Ge2Si4C [Cm]
functional: GFN1-xTB (tight binding)
average DOS within approximately ±0.4 eV of the Fermi level: 0.102 states/eV per atom

TaMoN2(10-10) slab [P-3m1], 9.9 Å thick layer
functional: r²SCAN
remark: doubtful: it includes the strain energy of another functional's geometry
E_surf: 2.13 J/m²